When monoclinic C<sub>3</sub>H<sub>3</sub>BrN<sub>2</sub>S<sub>3</sub> (#11) ((001)-plane biaxial strain: -1.5%) is calculated with r2SCAN+D3(BJ), the hole eff. mass (directional harmonic avg.) is 2.468 m_0.

When CdHfF6 (R-3) is calculated with r2SCAN (remark: doubtful), the hole eff. mass (directional harmonic avg.) is 1.016 m_0.

When cubic SnHg<sub>3</sub>S<sub>4</sub> (#215) is calculated with LDA, the hole eff. mass (directional harmonic avg.) is 0.915 m_0.

When C6H14P4O4Te2 (P-1) (+1.2% biaxial strain in the (001) plane) is calculated with rVV10, the hole eff. mass (directional harmonic avg.) is 2.234 m_0, the ΔE vs. the undeformed cell is 0.252 meV per atom and the avg. in-plane stress (+ = tension) is 0.246 GPa.

When LaInS2 (R-3m) is calculated with AM05, the hole eff. mass (directional harmonic avg.) is 0.380 m_0.

We ran TASK on tetragonal RaAgSCl (#129) and found that its hole eff. mass (directional harmonic avg.) is 1.907 m_0.

We ran PBEsol on monoclinic ZrMnO<sub>4</sub> (#14) (under 6 GPa pressure) and found that its hole eff. mass (directional harmonic avg.) is 2.381 m_0 and its maximum site-projected spin moment is 2.587 μ_B.

When orthorhombic Lu<sub>2</sub>Cu<sub>2</sub>SrPbTe<sub>6</sub> (#38) is calculated with r2SCAN, the hole eff. mass (directional harmonic avg.) is 0.657 m_0.

When Ba2Ag2ZnO2Se2 (I4/mmm) is calculated with LDA+U, the hole eff. mass (directional harmonic avg.) is 0.272 m_0.

We ran WC on an atomically thin sheet of ordered W<sub>0.5</sub>Mo<sub>0.5</sub>S<sub>1.5</sub>Se<sub>0.5</sub> (+2% in-plane uniaxial strain perpendicular to the shortest lattice vector, other dimensions fixed) and found that its hole eff. mass (directional harmonic avg.) is 2.553 m_0.

We ran r2SCAN on trigonal Cs<sub>2</sub>MnF<sub>6</sub> (#164) ((0001)-plane biaxial strain: +1%) (remark: doubtful) and found that its hole eff. mass (directional harmonic avg.) is 7.310 m_0.

When triclinic C<sub>6</sub>H<sub>4</sub>F<sub>8</sub>N<sub>2</sub>O<sub>6</sub> (#2) is calculated with r2SCAN+rVV10 (remark: doubtful), the hole eff. mass (directional harmonic avg.) is 4.963 m_0.

When monoclinic ordered SnSe<sub>0.5</sub>Te<sub>0.5</sub> (#8) (+1% strain applied along the [100] axis) is calculated with r2SCAN+rVV10, the hole eff. mass (directional harmonic avg.) is 0.175 m_0, the ΔE vs. the undeformed cell is 0.446 meV per atom and the uniaxial stress (tension positive) is 0.497 GPa.

We ran PBEsol on orthorhombic Cs<sub>3</sub>VO<sub>4</sub> (#44) (same cell size and shape as Cs<sub>3</sub>TaO<sub>4</sub>) (remark: doubtful) and found that its hole eff. mass (directional harmonic avg.) is 4.090 m_0.

We ran HSE06 on rhombohedral PbReF<sub>6</sub> (#166) (remark: doubtful) and found that its hole eff. mass (directional harmonic avg.) is 3.027 m_0.

When PbSbSe2I (C2/m, No. 12) is calculated with PBEsol, the hole eff. mass (directional harmonic avg.) is 0.520 m_0.